1. Ni4BC in P4/mmm: DFT-PBEsol incompressibility 271 GPa
2. CaNa2Cl4 in Cmmm: BEEF-vdW (remark: without LO-TO splitting) highest phonon wavenumber at q = 0 (without LO–TO splitting) 249 cm⁻¹
3. HgMn3S3Te in Pmm2: DFT-HSE06 (remark: not the ground state) largest local spin magnetic moment μ_spin 4.569 Bohr magnetons
4. Ni2FeTe4 in C2/m: r²SCAN+rVV10+SOC V/N 20 Å³ per atom
5. LiTi6As2 in P-62m: DFT-PBEsol calculated bandgap energy 0.0 eV
6. ZrAuInCl6 in P3m1: DFT-PBEsol (remark: doubtful) direction-averaged hole mass mh (harmonic mean) 0.941 m0
7. TaZrLa2Ge2 in Immm: r²SCAN+D3(BJ)-ATM+SOC V/N 24 Å³ per atom
8. Heusler AlRu2Nb, uniaxially strained by -0.8% along [001]: SevenNet-0 (machine-learned potential) (remark: without LO-TO splitting) highest phonon wavenumber at q = 0 (without LO–TO splitting) 264 cm⁻¹
9. Pt3InSb in P-6m2: DFT-PBEsol V/N 19 Å³ per atom
10. TaPd2Ni in P4/mmm, -3.6% biaxial strain in the (001) plane: HSE03 frequency of the lowest Γ-point optical mode (negative values denote imaginary frequencies) 95.06 cm⁻¹
11. Zn6SSe2Te3 in P3m1: DFT-r2SCAN me* 0.15 m0
12. Ag2CaGeS4 in I222: DFT-PBEsol (remark: without LO-TO splitting) highest phonon wavenumber at q = 0 (without LO–TO splitting) 382 cm⁻¹
13. MoWGe2Si2 in Cm: DFT-r2SCAN electron-phonon interaction constant lambda 0.097, electron mean free path at room temperature 32.71 nm
14. LuCaS2 in P63/mmc: DFT-r2SCAN room-temperature resistivity 27 μΩ-cm
15. TlCuPtMg in F-43m: DFT-PBEsol formation energy per atom -0.2 eV/atom
16. Bi2SrBaB2S8 in Cm: PET-MAD-S 1.6 (machine-learned potential) V/N 25 Å³ per atom